First-principles data

triclinic Pd13Rh2 in P-1, no. 2, (001)-oriented surface, d_slab = 7.6 Å by GGA-PBEsol → magnetization M 0.3 μB per atom
Fr2AgSbCl6 in Fm-3m, neutral H interstitial, 30-atom cell by DD-RSH-CAM → calculated width of the largest electronic gap close to E_F 3.350 eV, calculated energy separation between the highest filled and lowest empty states 3.350 eV, total spin moment m_s of the cell 1 μ_B, maximum atom-resolved spin moment 0.842 μ_B
hexagonal FePt5 in P-62m, no. 189, substitutional manganese impurity at the iron site, 1/6 substitution by PET-OMat-S (machine-learned potential) → substitution energy -0.5 eV
trigonal CaI6Mn2 in P-31m, no. 162, substitutional selenium impurity at the iodine site, 1/18 substitution by HSE → calculated width of the largest electronic gap close to E_F 2.567 eV, total spin moment m_s of the cell 29 μ_B, maximum atom-resolved spin moment 4.552 μ_B
orthorhombic AsSbSr3 in Pmmn, no. 59, (100)-oriented surface, d_slab = 9.5 Å by HSEsol → calculated E_g^dir 0.818 eV
Mg2RuCoSb2 in C2/c, neutral Mg-on-Co antisite, 24-atom cell by GGA-PBEsol → electronic DOS in a window of about ±0.4 eV centered on the Fermi energy 0.567 states/eV per atom, spin polarisation near the Fermi level -0.66 %, total spin moment m_s of the cell 0.469 μ_B, maximum atom-resolved spin moment 0.271 μ_B
orthorhombic GaGe3Ti2 in Amm2, no. 38 by GGA-PBEsol → E_form -0.5 eV per atom
trigonal CdGa2HfO6 in P-3m1, no. 164, (10-10)-oriented surface, d_slab = 11.9 Å by GGA-PBEsol → surface energy γ 0.4 J/m²
monoclinic CoRh4 in C2/m, no. 12 by r²SCAN → electronic DOS in a window of about ±0.2 eV centered on the Fermi energy 1.188 states/eV per atom, spin polarisation near the Fermi level -8.50 %, maximum atom-resolved spin moment 2.069 μ_B
cubic CNi6Zn2 in Fm-3m, no. 225, substitutional silver impurity at the zinc site, 1/8 substitution by HISS (remark: doubtful) → electronic DOS in a window of about ±0.4 eV centered on the Fermi energy 0.171 states/eV per atom
tetragonal AgAu9Mg2 in P4/mmm, no. 123, substitutional cadmium impurity at the magnesium site, 1/4 substitution by r²SCAN → substitution energy 1.0 eV
IrRhW2, (110)-oriented slab, about 8 Å thick, with copper in place of the outermost rhodium by TM → WF 4.6 eV
hexagonal IrMg3Pt2Y3 in P-62m, no. 189, (10-10)-oriented surface, d_slab = 12.6 Å by r²SCAN+D3(BJ) → surface energy γ 1.5 J/m²
TaNb5 in F-43m by HSE → electronic DOS in a window of about ±0.4 eV centered on the Fermi energy 0.772 states/eV per atom, Voigt–Reuss–Hill shear modulus 52.72 GPa, Hill-averaged Young's modulus 144.9 GPa, highest phonon frequency at q = 0 for the cell used in the calculation 345.5 cm⁻¹, mixing energy relative to Nb and Ta in the Fd-3m structure -25.93 meV/atom, Poisson's ratio ν_H in the Hill approximation 0.374
rhombohedral Al2GaN5Sc2 in R-3m, no. 166 by DFT-LDA → calculated width of the largest electronic gap close to E_F 1.067 eV, calculated energy separation between the highest filled and lowest empty states 1.067 eV
tetragonal Al3As2Ga3P4 in P-4m2, no. 115 by r²SCAN+rVV10 → calculated width of the largest electronic gap close to E_F 1.669 eV, calculated energy separation between the highest filled and lowest empty states 1.669 eV